Simulation summary

WTiS$_{2}$Se$_{2}$ (P$\bar{6}$m2) | DFT (LDA) | average DOS within approximately ±0.2 eV of the Fermi level 0.249 states/eV per atom
GeSb$_{2}$SeTe$_{3}$ (R3m), +1.6% biaxial strain parallel to (0001), zero out-of-plane strain | rev-vdW-DF2 (remark: doubtful) | average DOS within approximately ±0.2 eV of the Fermi level 0.251 states/eV per atom
AuSn$_{8}$Sb (C222), biaxially strained by +2.25% in the (001) plane | DFT-r2SCAN | average DOS within approximately ±0.2 eV of the Fermi level 0.450 states/eV per atom | E$_{strain}$ 6.308 meV per atom | average in-plane normal stress (+ tensile, − compressive) 1.598 GPa
CuPt-ordered In$_{2}$SbAs, biaxially strained by +1.2% in the (0001) plane | DFT-r2SCAN (remark: doubtful) | average DOS within approximately ±0.2 eV of the Fermi level 0.017 states/eV per atom
ZrPd3Si3Ge (Pm) | DFT-r2SCAN | average DOS within approximately ±0.2 eV of the Fermi level 0.358 states/eV per atom
Eu$_{3}$GaO (Pm$\bar{3}$m), [111] axis strained by +3%, remaining dimensions unchanged | DFT-PBE (remark: doubtful) | average DOS within approximately ±0.2 eV of the Fermi level 1.999 states/eV per atom | spin polarization P close to the Fermi level 55.02 %
KSn$_{2}$ (Fd$\bar{3}$m), at the lattice parameters of KBi$_{2}$ | DFT-PBE (remark: doubtful) | average DOS within approximately ±0.2 eV of the Fermi level 0.994 states/eV per atom
Ni$_{2}$Ge (P6$_{3}$/mmc), uniaxial [0001] strain of +3% | DFT (LDA) | average DOS within approximately ±0.2 eV of the Fermi level 0.618 states/eV per atom